With r²SCAN, we obtain for an O atom (neighbours Ga at 1.87 Å (which has 4 O), Ga at 1.88 Å (3 O), In at 2.12 Å (5 O); 3.14 Å from the defect) at an O vacancy holding one H (charge 0; as H on metal; the missing O was bonded to 1 Ga and 2 Zn; nearest metals Ga at 1.8 Å, Zn at 1.9 Å, Zn at 2.1 Å, Zn at 2.8 Å and Zn at 3.8 Å) in reduced-density amorphous InGaZnO₄ (ρ = 5.24 g cm⁻³) (remark: a learned potential made the glass; it may ionize in a larger cell; this form is never the stable one in HSE06) a s-orbital spin population in the atom's PAW sphere of 0.005 electrons and a p contribution to the atom's net spin in its projector augmented-wave (PAW) sphere of 0.023 electrons.